{"compound": "SiCl2CH3 adsorbed on Ni-terminated δ-Ni2Si(100) (axes b < a < c)", "method": "rev-vdW-DF2", "minimum bond length from adsorbed-species silicon to surface nickel [Å]": 2.32, "minimum bond length from adsorbed-species chlorine to surface nickel [Å]": 2.28, "intramolecular C–H bond length of the adsorbed species [Å]": 1.10, "intramolecular C–Si bond length of the adsorbed species [Å]": 1.87, "intramolecular Si–Cl bond length of the adsorbed species [Å]": 2.24}
{"compound": "SiH3/NiAl(110) adsorption system with a bare substrate", "system": "coverage 1.08 × 10¹⁴ cm⁻², molecular state", "method": "vdW-DF2", "min. d(Si–Ni), adsorbate Si to surface Ni [Å]": 2.34}